First-principles data

Formula  System  Method  Remark  Result
amorphous SiO2 with 4.1×10¹⁴ OH/cm²  reaction O-H* + Hf(NEtMe)4 → O-Hf(NEtMe)3* + HNEtMe (Hf(NEtMe)4 = tetrakis(ethylmethylamido)hafnium) at a full inhibitor layer of (dimethylamino)trimethylsilane (bound by SiMe3(NMe2) + H* → SiC3H9* + C2H7N; 2.8 per nm²), 1.45 nm² surface unit cell  ωB97M-V//r²SCAN+rVV10  not checked against measurements; an unconfirmed saddle; one patch of a glass that a learned potential made; the slab has a lower form  ETS − E(separated reactants) 0.70 eV; ΔE‡ (from the adsorbed state) 1.60 eV
bare a-Al2O3  reaction [C4H12NSi]* + MoCl5 → Cl* + [C4H12NSi]MoCl4* at a full inhibitor layer of (dimethylamino)trimethylsilane (bound by SiMe3(NMe2) → SiC4H12N* + CH3*; 0.9 per nm²), 1.11 nm² surface unit cell  HSE06-D3(BJ)//r²SCAN+rVV10  not checked against measurements; from a constrained structure, not a true saddle; one patch of a glass that a learned potential made; the true top may be higher  ETS − E(separated reactants) 0.12 eV; ΔE‡ (from the adsorbed state) 1.76 eV
clean W(110) surface  reaction Hf(NMe2)4 → Hf(NMe2)3* + NMe2* (Hf(NMe2)4 = tetrakis(dimethylamido)hafnium) at a full inhibitor layer of (dimethylamino)trimethylsilane (bound by SiMe3(NMe2) → SiC5H14N* + ½ H2; 2.0 per nm²), 1.48 nm² surface unit cell  optB88-vdW//r²SCAN+rVV10  not checked against measurements; an unconfirmed saddle; other bonds change too; the inhibitors move aside, over an unknown barrier  ETS − E(separated reactants) 1.08 eV; ΔE‡ (from the adsorbed state) 1.97 eV; ΔETS, inhibited minus uninhibited surface, each at its best site 4.04 eV
bare TiN(100)  reaction Mo(cht)(CO)3 → C10H7MoO3* + H* (by C-H scission, on the surface's metal atoms; Mo(cht)(CO)3 = tricarbonyl(cycloheptatriene)molybdenum), 1.16 nm² cell  rev-vdW-DF2//r²SCAN+rVV10  r2SCAN+rVV10 missed its lab check on barriers  ETS − E(separated reactants) -0.16 eV
clean Ru(0001) surface  reaction Ru(tmm)(CO)3 → Ru(tmm)(CO)2* + CO* (Ru(tmm)(CO)3 = tricarbonyl(trimethylenemethane)ruthenium) at a full inhibitor layer of butanal (bound by butanal → C4H7O* + ½ H2; 3.8 per nm²), 1.57 nm² surface unit cell  optB88-vdW//r²SCAN+rVV10  not checked against measurements; the inhibitors move aside, over an unknown barrier; the top may be a constrained point on the way into the layer  ETS − E(separated reactants) 1.17 eV; ΔETS, inhibited minus uninhibited surface, each at its best site 4.32 eV
non-crystalline Si3N4 with 4.3 surface NH2 and 4.3 surface NH per square nanometer  reaction MoO2Br2 → MoO2Br2* (in which the surface's Si-N bond parts) at a full inhibitor layer of acetic acid (bound by AcOH + NH2* → C2H3O2* + NH3; 4.3 per nm²), less one molecule per cell,, 1.16 nm² surface unit cell  r²SCAN+rVV10  not checked against measurements; its edge-sharing tetrahedra may be unusually reactive; one patch of a glass that a learned potential made; the slab has a lower form  ETS − E(separated reactants) -0.27 eV; ΔE‡ (from the adsorbed state) 1.08 eV; ΔETS, inhibited minus uninhibited surface, each at its best site 0.00 eV; E(adsorbed products) − E(separated reactants) -1.27 eV
clean Cu(111) surface  reaction Ru(dmbd)(CO)3 → Ru(CO)3* + dmbd* (Ru(dmbd)(CO)3 = tricarbonyl(2,3-dimethylbutadiene)ruthenium) at a full inhibitor layer of butylphosphonic acid (bound by BuPO3H2 → PC4H10O3* + ½ H2; 5.4 per nm²), 1.48 nm² surface unit cell  rev-vdW-DF2//r²SCAN+rVV10  not checked against measurements; a surface atom is drawn up, over an unknown barrier; its electronic state is in doubt; the top may be a constrained point on the way into the layer  ETS − E(separated reactants) 3.22 eV
clean Co(0001) surface  reaction MoCl5 → MoCl4* + Cl* at a full inhibitor layer of acetylacetone (enol) (bound by Hacac → C5H7O2* + ½ H2; 2.7 per nm²), less one molecule per cell,, 1.47 nm² surface unit cell  r²SCAN+rVV10  not checked against measurements  ETS − E(separated reactants) -3.99 eV; ΔE‡ (from the adsorbed state) 0.51 eV; E(adsorbed products) − E(separated reactants) -4.20 eV